Computed values

gas-phase conversion of Ti(OH)3I to Ti(OH)4 via protonolysis by H2O with release of HI / ωB97M-V//ωB97X-D3(BJ) (remark: this method missed its lab check on activation energies; the saddle lies below the separated products) / activation enthalpy at 298 K (from separated reactants, singlet path): 10.1 kJ/mol
insertion SiCl(CH3)3(g) + SiHCl(g) → CH3Si(CH3)2SiHCl2(g) / r2SCAN-D4//ωB97X-D3(BJ) (remark: the same calculation in ωB97M-V missed its lab check on activation energies) / activation enthalpy at 298 K (from separated reactants, singlet path): -6.2 kJ/mol
the gas-phase protolysis Ta(CH3)3Cl2 + CH3CH2OH → Ta(CH3CH2O)(CH3)3Cl + HCl / PBE0-D3(BJ)//ωB97X-D3(BJ) (remark: the same calculation in ωB97M-V missed its lab check on activation energies) / activation enthalpy at 298 K (from separated reactants, singlet path): 11.5 kJ/mol
bimolecular oxidative-addition reaction between Rh(CH2CHCH2)(CO)2(g) and HBr(g) producing RhH(CH2CHCH2)Br(CO)2(g) / PBE0-D3(BJ)//ωB97X-D3(BJ) (remark: the same calculation in ωB97M-V missed its lab check on activation energies) / activation enthalpy at 298 K (from separated reactants, singlet path): 37.2 kJ/mol
gas-phase conversion of BBr2OCH3 to BBr(OCH3)2 via protonolysis by CH3OH with release of HBr / PBE0-D3(BJ)//ωB97X-D3(BJ) (remark: the same calculation in ωB97M-V missed its lab check on activation energies) / activation enthalpy at 298 K (from separated reactants, singlet path): -1.5 kJ/mol
gas-phase conversion of SnClI to SnI2 via protonolysis by HI with release of HCl / CCSD(T)//ωB97X-D3(BJ) (remark: the same calculation in ωB97M-V missed its lab check on activation energies; its basis overbinds saddles with such heavy atoms, so the barrier is probably too low) / activation enthalpy at 298 K (from separated reactants, singlet path): -12.1 kJ/mol
the gas-phase abstraction Ru(PhEt)(chd) + F → Ru(cyclo[C(CH2CH2)CHCHCHCHCH])(chd) + HF, PhEt: ethylbenzene, chd: 1,3-cyclohexadiene / ωB97M-V//ωB97X-D3(BJ) (remark: this method missed its lab check on activation energies) / activation enthalpy at 298 K (from separated reactants, doublet path): -99.8 kJ/mol
gas-phase reaction of Ru(CH2CHCH2)2(cod) with Si2H6 giving Ru(CH2CHCH2)(SiH3)(cod) and SiH3CH2CHCH2, cod: 1,5-cyclooctadiene / PBE0-D3(BJ)//ωB97X-D3(BJ) (remark: not checked against measurements; part of the path wasn't followed, so the barrier may be higher; a far lower saddle may exist) / activation enthalpy at 298 K (from separated reactants, singlet path): 112.8 kJ/mol
the gas-phase ligand exchange InCl3 + GeH4 → InHCl2 + GeH3Cl / r2SCAN-D4//ωB97X-D3(BJ) (remark: not checked against measurements) / activation enthalpy at 298 K (from separated reactants, singlet path): 73.6 kJ/mol
gas-phase reaction HfCp2Cl2 + cyclo[OSiH2OSiH2OSiH2] → Hf(OSiH2OSiH2OSiH2(cyclo[CHCHCHCHCH]))CpCl2, second reactant: a molecular model of a siloxane ring of three Si; surface modeled: silica / PBE0-D3(BJ)//ωB97X-D3(BJ) (remark: not checked against measurements; another of the model's groups binds in the highest saddle, which may lie too low) / activation enthalpy at 298 K (from separated reactants, singlet path): 137.6 kJ/mol
gas-phase conversion of WHF5 to WH2F4 via protonolysis by H2 with release of HF / ωB97M-V//ωB97X-D3(BJ) (remark: this method missed its lab check on activation energies) / activation enthalpy at 298 K (from separated reactants, singlet path): 107.5 kJ/mol
gas-phase protolysis Hf(N(CH3)2)3Cp + HI → Hf(N(CH3)2)3I + CpH / PW6B95-D3(BJ)//ωB97X-D3(BJ) (remark: the same calculation in ωB97M-V missed its lab check on activation energies; a far lower saddle may exist) / activation enthalpy at 298 K (from separated reactants, singlet path): 106.8 kJ/mol